DFT results

BiNbO4 (Cmc21), +1.5% uniaxial strain along [010] by r2SCAN meta-GGA -> maximum distance from Bi to its first-shell neighbors 2.828 angstrom, average Poisson strain -0.144 %
trigonal Al2Hf4CB (#164) by DFT (PBEsol) -> electronic density of states near the Fermi level (within about 0.2 eV) 0.502 states/eV per atom, GH 89.13 GPa, VRH-averaged elastic modulus E 216.5 GPa, elastic stiffness constant C11 249.1 GPa, elastic stiffness constant C12 76.04 GPa, elastic stiffness constant C13 61.89 GPa